First-principles data

| Compound | Space group | System | Theory | Remark | Result |
|---|---|---|---|---|---|
| densified amorphous SiO2 | - | reaction Si-O + NH3 → Si-NH2 + H-O of one molecule with one Si-O bond, at one 1.61 Å bond picked as typical, with the attacked Si bonded to 4 O, and the leaving O to 2 Si at an angle of 148° to the bond | r²SCAN+rVV10 | the glass is a bond-switching model; a higher saddle may lie on the way | transition-state ΔZPE with respect to the free molecule and the bare glass 0.03 eV |
| ordered Hf0.5Zr0.5O2 | #2 | substitutional Cd on the Hf site (CdHf), ordered alloy | DFT (r2SCAN) | this charge state isn't settled | Cd–O nearest-neighbour bond length for charge +1 2.22 Å; displacement of Cd from the lattice site in charge state +1 0.25 Å |
| amorphous indium-gallium oxide (2:1 In:Ga) | - | O atom (bonded to 2 In and 1 Ga at 1.86 to 2.12 Å), defect-free, melt-quenched sample 7 | r²SCAN with semicore states | such values missed their lab check; a learned potential made the glass | ¹⁷O NMR quadrupolar coupling parameter C_Q 4.25 MHz |
| Si(001)(2×1)-H | - | band of the Si-H stretch of SiH bonded to two Si and Sn (one mode per cell) at the reacting site after the step H* + H* → H2(g) (at neighbouring atoms of two dimers in one row (Si-H and Sn-H)), in-plane cell area of 2.4 nm² | DFT (PBEsol) | the product may have lower forms | ω_harm 2073 cm^-1 |
| the reaction Ni(dmap)2* → Ni(CH3N(CH3)CH2C(CH3)O)(dmap)* + H* on Al-terminated NiAl(100) | - | dmap: 1-dimethylamino-2-propoxide | harmonic transition-state theory on r²SCAN+rVV10//rev-vdW-DF2 | the same calculation in rev-vdW-DF2 missed its lab check on barriers; close to its periodic image, so may depend on the cell's size; the barrier may be too low, as DFT didn't follow the whole path | log10 of the reverse rate coefficient in s⁻¹ per surface site at 300 °C, for unit coverages of the reacting species 6.2 |
| homogeneous gas reaction in which Mo(CH3)F5 and Al(CH3)3 swap ligands to yield Mo(CH3)2F4 and Al(CH3)2F | - | - | ωB97M-V//ωB97X-D3(BJ) | not checked against measurements | ΔH of reaction at 298 K -109.8 kJ mol⁻¹; Gibbs free energy of reaction at 100 °C and 1 bar -112.8 kJ mol⁻¹; Gibbs free energy of reaction at 200 °C and 1 bar -113.9 kJ mol⁻¹; Gibbs free energy of reaction at 300 °C and 1 bar -115.2 kJ mol⁻¹; Gibbs free energy of reaction at 400 °C and 1 bar -116.5 kJ mol⁻¹ |
| gas-phase ion-pair formation e⁻ + AlMe2(hmds) → AlMe(hmds)⁺ (rearranged) + CH3⁻ + e⁻ | - | hmds: bis(trimethylsilyl)amido | r²SCAN-D4//ωB97X-D3(BJ) | not checked against measurements | minimum energy thermochemically required for the reaction at 0 K 8.82 eV |
| the reaction HF* → F* + H* on Al-terminated Al3Ti(110) precovered with 15.0 F per nm² | - | 1.4 nm² cell | harmonic transition-state theory on rev-vdW-DF2 | this method missed its lab check on clean surfaces' barriers; the layer has a lower arrangement that the search missed; the barrier may be too high, as the path starts above the reactants' lowest state; the surface itself rearranges; counts from the reactant's rearranged layer; the top may be too high, as its layer is in a higher form than the reactant's; may include a further rebuilding of the surface; a lower path, on which other bonds change too, may exist; the saddle is mainly another motion than the bond's breaking | common logarithm of the reaction probability per surface collision from the gas phase at 300 °C, layer blocking not included -15.3 |
| clean monoclinic HfO2(-111) slab | - | F atom (bonded to Si, and to Hf of the surface; F-Si 1.68 Å, F-surface Hf 2.32 Å) of intact adsorbed SiF4, θ = 0.76 nm⁻² | PBEsol ΔSCF on r²SCAN+rVV10 geometries | its lab check passed, but had no case like this; at best metastable, as a reacted form is lower | F 1s core-level binding energy (CLBE, from the surface's pre-adsorption vacuum level, aligned to one measured peak) 691.97 eV |
| SiHCH3* dissociation into CH3* + SiH* on the silicon-terminated (210) surface of HfSi (b < c < a setting) | - | - | optB88-vdW//rev-vdW-DF2 | not checked against measurements | reaction energy with each species adsorbed separately 0.85 eV |
| fluorinated silica glass (SiOF) at 7 at.% F (simulated as Si36F8O68) | - | reaction Si-O + H2S → Si-SH + H-O of one molecule with one Si-O bond, attack on Si bonded to 4 O, cleaving one typical 1.62 Å bond to O that bridges 2 Si at 142° | r²SCAN on r²SCAN+rVV10 geometries | the same calculation in r2SCAN+rVV10 missed its lab check on reaction energies; the glass is a bond-switching model | energy change on reaction, starting from the free gas and the gas-free glass (negative when favoured) 1.72 eV |
| amorphous indium-zinc oxide (1:1 In:Zn) | - | O atom (bonded to 1 In and 3 Zn; 2.93 Å from the defect) at an O vacancy holding one H (charge +1; as H on metal; the missing O was bonded to 1 In and 2 Zn; nearest metals Zn at 1.7 Å, Zn at 1.9 Å, In at 2.2 Å, Zn at 3.3 Å and Zn at 3.5 Å) | DFT (r2SCAN) | such values missed their lab check; a learned potential made the glass | ¹⁷O NMR quadrupolar coupling parameter C_Q -2.04 MHz; EFG asymmetry parameter η 0.74 |
| AlN:Zn,Zr (8.33 and 8.33 cat%, respectively), layered hexagonal structure with the layers fixed flat | - | on a wurtzite-phase (0001) template at +1% epitaxial strain, single quasirandom Al40Zn4Zr4N48 supercell | DFT (PBEsol) | not checked against measurements | total energy relative to the wurtzite-structure film 256.5 meV per formula unit |
| ZrAl3 | #139 | C interstitial neighboring a Zr vacancy defect (C(i)–Vac(Zr)), D0₂₃ structure | PBEsol + defect scattering theory | not checked against measurements; another form has nearly the same energy | orientationally averaged specific residual resistivity (dilute limit) 38.6 μΩ cm per at.% |
| Ta(CH3O)(NH2)(ads) → Ta(CH3O)(ads) + NH2(ads) on ε-TaN(10-11) (N termination) | - | - | rev-vdW-DF2 | this method puts whole depositions too far uphill | reaction energy with each species adsorbed separately -0.12 eV |
| pristine CoSi2(111) terminated by a complete Si–Co–Si triple layer | - | Br atom (in Br3Ti; bonded to Ti) of reacted TiBr4 (split into Br3Ti (on Co and Si) and Br (on Co and Si)), θ = 0.91 nm⁻² | RPBE ΔSCF on r²SCAN+rVV10 geometries | not checked against measurements; other products may be lower | BE(Br 3d5/2) + Φ(adsorbate-free surface) − BE(Br 3d5/2, Br bonded to Ti in TiBr4 gas) -2.73 eV |